Computed values

the learned potential PET-MAD, at its own relaxed structure and not DFT's gives rhombohedral Hf₄Ti₂C (space group R3̄m) a volume in a learned potential, at its own relaxed structure of 18.37 Å³ per atom, a formation energy in a learned potential, at its own relaxed structures of -0.308 eV per atom and an energy above rivals in a learned potential, at its own relaxed structures of 23 meV per atom.

r2SCAN+rVV10 predicts that monoclinic Tl₂C₂O₄ (space group P2₁/c) has a formation energy of -1.2 eV/atom.

r2SCAN meta-GGA predicts that tetragonal LuPt₂Au (space group I4/mmm) has a formation energy of -0.9 eV/atom.

r2SCAN meta-GGA predicts that tetragonal ZrGaAl₂ (space group I4/mmm) has a formation energy of -0.5 eV/atom.

r2SCAN meta-GGA gives Pt2InSb (space group Pbcm) a formation energy of -0.6 eV/atom.

In the lab, MoB (phase not stated) shows a formation enthalpy of -21 kcal/mol, or -0.455 eV/atom (298 K). r2SCAN meta-GGA predicts that orthorhombic MoB has a formation energy of -0.5 eV/atom.

DFT (PBEsol) gives orthorhombic Zr₃NiIr₂Bi₃ (space group Imm2) a magnetic moment of 0.0 μB/atom.

r2SCAN meta-GGA gives tetragonal Zr₄PtCd (space group P4/mmm) a density of 8.75 g/cm³, a cohesive energy of 5.37 eV/atom and a states at Fermi level of 0.746 per eV per atom.